Computed values

According to r2SCAN meta-GGA, Co substitution for Si at the (131) TB of C54 TiSi2 (substituting on the most compressed Si site, one solute atom per 0.73 nm², with a the shortest axis and c the longest) (remark: not checked against measurements) has an energy of the segregated solute minus that of the solute on a substitutional site in bulk TiSi2 of -0.74 eV.